{"formula": "Cl-for-OH exchanged (5.2 nm⁻²) reconstructed amorphous InGaZnO4 with OH", "case": "recoil ejection of GaCl from the surface, kick along the outward normal to the group GaCl as a whole with ligands that it shared with its neighbours, which has 3 Ga-O and 1 Cl-In bonds to the surface and whose Ga lies 3.27 Å below the highest atom, 1.16 nm² cell at 0 K, one trajectory after a recoil of 15.49 eV", "xc": "r²SCAN molecular dynamics", "remark": "a learned potential made the glass", "Δz(GaCl, t = 97.3 fs) [angstrom]": 3.50, "Δz(GaCl, t = 119.8 fs) [angstrom]": 4.01, "Δz(GaCl, t = 145.3 fs) [angstrom]": 4.52, "Δz(GaCl, t = 172.3 fs) [angstrom]": 5.02, "Δz(GaCl, t = 199.3 fs) [angstrom]": 5.51}